Formula & Symmetry & Case & Method & Result \\
\hline
tetragonal NbHfCN & #119 & - & r2SCAN+SOC & formation energy -1.26 eV/atom \\
hexagonal ordered Ba$_{0.5}$Ca$_{0.5}$As & #187 & +2% uniaxial strain along [1-100], other dimensions held & SG4 & lowest optical phonon at the zone centre (negative if imaginary) 88.79 cm⁻¹ \\